Calculated properties

formula	system	functional	remark	tail tilt ⟨θ⟩ from the surface normal [degrees]
clean anatase TiO2(101) surface	ordered monolayer of the phosphonic acid C6H6F9O3P (R-PO(OH)2 → RPO3H* + H*, R = 1H,1H,2H,2H-perfluorohexyl, H* on a surface anion), grafting density 2.07 molecules/nm², 2 per simulation cell	rev-vdW-DF2	this kind of calculation missed its lab check; such tilts were far too large	69.5